CCSD(T)//PBE0-D3(BJ) gives the gas-phase reaction Zn(OiPr)2 + H2S → Zn(OiPr)(SH) + iPrOH (remark: not checked against measurements; the reactants first form a complex; the barrier from the reactants' complex may be much higher) a ΔH‡ (298 K), one step, relative to separated reactants of -16.3 kJ mol⁻¹.

DFT-HSE06 gives V_O with added F near the a-HfO2/a-InGa3Zn2O8 interface (6.3 Å into the a-InGa3Zn2O8 from interface 1) (remark: one site in one model) a net spin moment, q = +1 of 0.00 Bohr magnetons, a nearest-neighbour distance of the F atom (F–Ga), q = +1 of 1.911 Å and an IAO charge on the fluorine atom (q = +1) of -0.47 e.